Crystal	Symmetry	Case	Theory	Remark	Result	observed
PbZn4SSe4	I-4m2	-	PBEsol	-	density 5.581 g/cm³; mean distance to the nearest neighbour 2.466 Å; lattice constant a 4.020 Å; lattice constant c 30.07 Å; mean distance from the Pb site to its 4 nearest neighbours 2.908 Å	-
Al4W5	I4/mmm	-	r2SCAN	-	density 12.22 g/cm³; mean distance to the nearest neighbour 2.677 Å; lattice constant a 9.205 Å; lattice constant c 3.294 Å; mean distance from the Al site to its 14 nearest neighbours 2.917 Å	-
C15b MgYNi4	-	uniaxial strain ε = +2% along [110]	r2SCAN	-	density 6.856 g/cm³; mean distance to the nearest neighbour 2.566 Å; shortest distance from Mg to its first shell of neighbours 2.830 Å; longest distance from Mg to its first shell of neighbours 3.025 Å; mean transverse strain -0.581 %	-
Eu2Au4GaGe3	P-4m2	-	PBEsol	-	density 11.37 g/cm³; mean distance to the nearest neighbour 2.690 Å; lattice constant a 4.337 Å; lattice constant c 10.71 Å; mean distance from the Eu site to its 16 nearest neighbours 3.377 Å	-
Ti6SiGe5	C2	-	r2SCAN	-	density 5.951 g/cm³; mean distance to the nearest neighbour 2.541 Å; lattice constant a 8.171 Å; lattice constant b 9.554 Å; lattice constant c 5.141 Å; β of the conventional cell 109.4 °	-
CaInF6	Fm-3m	under biaxial strain of +1.5% in the (001) plane	r2SCAN	-	density 2.696 g/cm³; mean distance to the nearest neighbour 2.102 Å; shortest distance from Ca to its first shell of neighbours 2.238 Å; longest distance from Ca to its first shell of neighbours 2.291 Å; strain normal to the (001) plane -0.375 %	-
TlAg2BiCl6	R-3	-	r2SCAN	-	density 4.477 g/cm³; mean distance to the nearest neighbour 2.779 Å; lattice constant a 6.938 Å; mean distance from the Ag site to its 3 nearest neighbours 2.737 Å	-
PbZnSSe	P2/m	-	r2SCAN	-	density 6.865 g/cm³; mean distance to the nearest neighbour 2.816 Å; lattice constant a 6.965 Å; lattice constant b 4.049 Å; lattice constant c 6.970 Å; β of the conventional cell 109.2 °	-
SrC2	P-1	started as P-1 (form 2)	PBEsol	-	density 3.318 g/cm³; mean distance to the nearest neighbour 1.759 Å; lattice constant a 4.094 Å; lattice constant b 4.095 Å; lattice constant c 4.145 Å; shortest distance from Sr to another atom 2.755 Å	SrC2 (I4/mmm): density = 3.19 g/cm³ (pycnometry)
InAlSbAs	P3m1	-	r2SCAN	-	density 4.858 g/cm³; mean distance to the nearest neighbour 2.564 Å; lattice constant a 4.333 Å; lattice constant c 7.115 Å; mean distance from the Sb site to its 4 nearest neighbours 2.707 Å	-
FeIr3	Pm-3m	uniaxial strain ε = +0.8% along [001]	PBEsol	-	density 19.56 g/cm³; mean distance to the nearest neighbour 2.658 Å; shortest distance from Fe to its first shell of neighbours 2.658 Å; longest distance from Fe to its first shell of neighbours 2.672 Å; mean transverse strain -0.248 %	unstrained FeIr3 (chengdeite, Pm-3m): density = 19.3 g/cm³ (X-ray density)
Al2Fe3Ge	R-3m	-	PBEsol	not the ground state	density 6.466 g/cm³; mean distance to the nearest neighbour 2.463 Å; lattice constant a 4.826 Å; lattice constant c 11.24 Å; mean distance from the Al site to its 16 nearest neighbours 2.814 Å	-